Calculated properties

GAM predicts that AgPS2 (P4mm) has a V/N of 20.4 Å³ per atom.
SevenNet-0 (machine-learned potential) predicts that Cs₂CoH₄ (#139) has a heat of formation of -0.08 eV atom⁻¹.
HSE06 gives a sheet of WMoO6 (+0.8% biaxial strain in its plane) (remark: doubtful) an electron affinity of 6.43 eV.
LDA predicts that SnSe (#216) (remark: doubtful: it includes the strain energy of another functional's geometry) has a heat of formation of -0.06 eV atom⁻¹. Experiment gives SnSe (Pnma) a formation enthalpy of -21.7 kcal/mol (298 K, hot-zone calorimetry).
MACE-MPA-0 (machine-learned potential) predicts that MoCo₂Ni (#139) has an elastic tensor component C44 of 151.8 GPa, an isotropic Poisson ratio (VRH) of 0.276, a speed of sound (longitudinal, polycrystalline) of 6.796 km s⁻¹, a transverse sound velocity vt of the polycrystalline aggregate of 3.782 km s⁻¹ and a Debye characteristic temperature from elastic data of 553.5 K.
MACE-MPA-0 (machine-learned potential) predicts that Ba₂SnSb₂ (#71) (remark: without LO-TO splitting) has a highest optical phonon frequency at Γ of 111 cm^-1.
r2SCAN gives LiFeSe₂ (#122) (remark: not the ground state; doubtful: it relaxed to a cell whose proportions differ from the given one's by over 8%) a magnetization M of 1.23 μ_B/atom.
PBEsol+DMFT predicts that MAX-phase Ti₂AlN has a maximum long-time d-shell magnetic moment in the paramagnetic phase of 0.089 μ_B, a largest instantaneous d-shell magnetic moment of 1.554 μ_B and a quasiparticle mass renormalisation of 1.165.